DFT results

Within PBEsol's bands and phonons, by Fröhlich's formula, wolframite-type indium orthotantalate is found to have a larger of the electron and hole Fröhlich coupling constants of 3.1. ordered Sr0.5Ca0.5F2 (space group P4/mmm) was studied in PBEsol's bands and phonons, by Fröhlich's formula, where its larger of the electron and hole Fröhlich coupling constants equals 9.0.